Simulation summary

We ran rev-vdW-DF2 on a sheet of alpha-tin monoselenide in Pnma (4-layer stack) (remark: doubtful) and found that its cleavage energy E_cl is 0.5 J/m².
We ran MACE-MPA-0+D3(BJ) (machine-learned potential) on a sheet of HfPtS4 in P2/m (2-layer stack) and found that its cleavage energy E_cl is 0.6 J/m².
We ran PBE+D3(BJ) on a sheet of In4TeSe2S in Cm (1L) and found that its cleavage energy E_cl is 0.3 J/m².
We ran PBE+D3(BJ) on a sheet of Bi4S3Se3 in C2/m (2-layer stack) and found that its cleavage energy E_cl is 0.4 J/m².
When a sheet of orthorhombic germanium monoselenide (2-layer stack) is calculated with LDA (remark: doubtful), the cleavage energy E_cl is 0.4 J/m².
When a sheet of MgSn3O4 in I4mm (2 layers) is calculated with MACE-MPA-0+D3(BJ) (machine-learned potential), the cleavage energy E_cl is 0.6 J/m².
When a sheet of CuSnO2 in P4mm (1 layer) is calculated with LDA (remark: doubtful), the cleavage energy E_cl is 0.4 J/m².
When a sheet of gallium(II) telluride in R3m (2-layer stack) is calculated with PET-OMat-S+D3(BJ) (machine-learned potential), the cleavage energy E_cl is 0.3 J/m².
We ran PBE+D3(BJ) on a sheet of WSTe in P63mc (2 layers) and found that its cleavage energy E_cl is 0.8 J/m².
When a sheet of In4Se3S in Pmn2_1 (1L) is calculated with PBE+D3(BJ), the cleavage energy E_cl is 0.3 J/m².
We ran SevenNet-0+D3(BJ) (machine-learned potential) on a sheet of Bi2Sb4Se2Te7 in Cm (2-layer stack) and found that its cleavage energy E_cl is 0.4 J/m².
We ran r2SCAN+D4 on a sheet of Bi2Te3-type diindium tritelluride (3-layer stack) and found that its cleavage energy E_cl is 0.3 J/m².
We ran PET-OMat-S+D3(BJ) (machine-learned potential) on a sheet of InGaSeTe in R3m (1L) and found that its cleavage energy E_cl is 0.3 J/m².
When a sheet of AgP2BiSe6 in R-3 (1L) is calculated with PBE+D3(BJ), the cleavage energy E_cl is 0.4 J/m².
When a sheet of MoSSe in P-3m1 (2-layer stack) is calculated with PET-OMAD-S+D3(BJ) (machine-learned potential), the cleavage energy E_cl is 0.9 J/m².
When a sheet of CdI2-type hafnium diselenide (1L) is calculated with LDA, the cleavage energy E_cl is 0.2 J/m².
We ran LDA on a sheet of chromium sulfur bromide in Pmmn (1L) and found that its cleavage energy E_cl is 0.2 J/m².
We ran PBE+D3(BJ) on a sheet of Pt3Se4Te2 in P3m1 (2-layer stack) and found that its cleavage energy E_cl is 0.8 J/m².
When a sheet of Ga2TeSe in P3m1 (2 layers) is calculated with PBE+D3(BJ), the cleavage energy E_cl is 0.3 J/m².
We ran PET-MAD-S 1.6+D3(BJ) (machine-learned potential) on a sheet of SnSSe in Cm (2-layer stack) and found that its cleavage energy E_cl is 0.3 J/m².
We ran PBE+D3(BJ) on a sheet of gallium(II) selenide in P-6m2 (4-layer stack) and found that its cleavage energy E_cl is 0.3 J/m².
When a sheet of tantalum(IV) sulfide in R-3m (1L) is calculated with rev-vdW-DF2, the cleavage energy E_cl is 0.4 J/m².
When a sheet of WMoS2Se2 in Cm (1L) is calculated with PBE+D3(BJ), the cleavage energy E_cl is 0.5 J/m².
When a sheet of CdI2-type ferrous bromide (5-layer stack) is calculated with LDA, the cleavage energy E_cl is 0.2 J/m².